First-principles data

formula  symmetry  system  method  remark  result  lab value
TaCrGe  P-62m  -  MACE-MPA-0 (machine-learned potential)  -  arithmetic mean of the Voigt and Reuss shear moduli 87.48 GPa; VRH Young's modulus 230.5 GPa; elastic constant C11 320.2 GPa; elastic constant C12 150.5 GPa; elastic constant C13 173.4 GPa; elastic constant C33 263.5 GPa  -
HfZr2S3Se3  R3  sheet, 3 layers  HSE06+D3  -  computed min. direct gap 2.075 eV; hole eff. mass (directional harmonic avg.) 0.229 mₑ  -
NbIr2Cu  I4/mmm  (100) surface, 5.9 Å film  DFT (PBEsol)  -  E_surf 3.06 J m-2  -
stannite Cu2ZnSiTe4  I-42m  -  HSE06 hybrid DFT  -  computed max. energy gap near EF 1.105 eV; computed energy gap between occupied and unoccupied states 1.105 eV  band gap 1.47 eV (stannite, 300 K, direct)
La2AsSe  R-3m, No. 166  neutral vacant As site (Va_As), vs. pure elements, 28 atoms/cell  DFT (PBEsol)  -  formation energy E_f 3.88 eV  -
Ba2Au6AgZn  C2/m  -  r2SCAN meta-GGA  without LO-TO splitting  highest phonon wavenumber at q = 0 (without LO–TO splitting) 251 1/cm  -
ordered Hf0.5Ti0.5Se2  C2/m, No. 12  -  HSE12  -  computed band gap 0.71 eV  -
HfSn7B4N4  Cm, No. 8  -  MS0  doubtful: it includes the strain energy of another functional's geometry  energy relative to the composition-weighted average of Hf2BN and Sn2BN in their Cmcm forms -46.04 meV atom⁻¹  -